Calculated properties

compound & case & functional & remark & result \\
\hline
Al–Sc co-doped polar o-phase ZrO₂ (Pca2_1) with Al on 3.12% and Sc on 3.12% of cation sites, compensated by vacancies on 1.56% of O sites & fully relaxed at zero stress, one Zr₃₀AlScO₆₃ special quasirandom structure, uniform switching path that exchanges the polar and spacer layers & r²SCAN+rVV10 & not checked against measurements & switching barrier Eb 37.0 meV per formula unit; energy of the polarization-reversed state with respect to the starting state, for a fixed dopant arrangement 22.2 meV per formula unit; ferroelectric polarization Ps along c, half of the total reversal 2P_s 47.3 μC/cm2 \\
hydroxylated monoclinic ZrO2(-111), with 4.5 bridging OH per nm², carrying the product of O-H* + Ru(EtCp)2 → O-Ru(EtCp)* + EtCpH & reaction Ru(EtCp)* + H2 → RuH* + EtCpH, 1.33 nm² periodic slab, gas held at 10 Pa & transition-state theory on rev-vdW-DF2//r²SCAN+rVV10 & not checked against measurements; a lower path may exist; the precursor's own reaction is doubtful; the product can fall back, so it assumes a further step that takes 1 s & log₁₀ of the net reaction rate per surface site (s⁻¹) at 150 °C, side reactions ignored -11.3; log₁₀ of the net reaction rate per surface site (s⁻¹) at 250 °C, side reactions ignored -10.6; log₁₀ of the net reaction rate per surface site (s⁻¹) at 350 °C, side reactions ignored -10.6; log₁₀ of the net reaction rate per surface site (s⁻¹) at 450 °C, side reactions ignored -9.8 \\
the reaction MoH* + H* → Mo* + H2* on Si-terminated Mo5Si3(110) & - & optB88-vdW//rev-vdW-DF2 & the same calculation in rev-vdW-DF2 missed its lab check; only an estimate, as no saddle converged & Ea relative to separately adsorbed reactants 1.03 eV \\
elementary step Al(CH₃)₃F* + * → Al(CH₃)₃* + F* on Ru(0001) & - & harmonic transition-state theory on r²SCAN+rVV10//rev-vdW-DF2 & the same calculation in rev-vdW-DF2 missed its lab check on barriers; a bond is so stretched that an adsorbate may be little more than its pieces; a pose with a barely broken bond is lower; only an estimate, as no saddle converged & log10(k1/s⁻¹), forward step, T = 200 °C -1.4; log10(k1/s⁻¹), forward step, T = 300 °C 1.3; log10(k1/s⁻¹), forward step, T = 400 °C 3.2 \\